Calculated properties

formula; space group; system; theory; remark; result
α-quartz SiO2; P3221; P on Si's site next to S on O's site, in its lowest form at each charge; HSE06 hybrid DFT; "the pair may not be bound; the supercell may bias an open shell's anisotropy; not checked against measurements"; "lowest principal value of the elastic dipole (positive if it expands the crystal) (charge +2, Fermi level at the valence band top) -4.2 eV; middle principal value of the elastic dipole (positive if it expands the crystal) (charge +2, Fermi level at the valence band top) -1.9 eV; highest principal value of the elastic dipole (positive if it expands the crystal) (charge +2, Fermi level at the valence band top) 4.3 eV"
bare m-HfO2(-111); -; reaction Sn(NMe2)4 → Sn(NMe2)3* + NMe2* (dissociative adsorption), 1.31 nm² supercell; rev-vdW-DF2//r2SCAN+rVV10; not checked against measurements; "adsorption energy before reaction (negative if bound) -2.78 eV; reaction energy (from the separated reactants to the product) -2.33 eV; reaction energy (from the separated reactants to the product, at the best site found) -3.09 eV"
the reaction H2* → 2 H* on Ir(211) precovered with 1.8 CH2CHCH2 per nm²; -; 1.09 nm² cell; harmonic transition-state theory on RPBE//rev-vdW-DF2; "it may split as it lands; the saddle is mainly another motion than the bond's breaking"; "log10 of the forward rate constant in s⁻¹ (200 °C) 8.3; log10 of the forward rate constant in s⁻¹ (300 °C) 8.9; log10 of the forward rate constant in s⁻¹ (400 °C) 9.3"